Simulation summary

| Compound | Space group | Functional | net spin moment [μB/atom] |
|---|---|---|---|
| Sr2N2I | C2/c | r²SCAN | 0.0 |
| Cr(NH$_{3}$)$_{2}$F$_{3}$ | C2/m | r²SCAN+U+rVV10 | 0.0 |
| CaCr3O(PO4)3 | P21/m | r²SCAN+U | 0.1 |
| MgFe$_{4}$Sn$_{6}$ | I-42m | r²SCAN | 0.0 |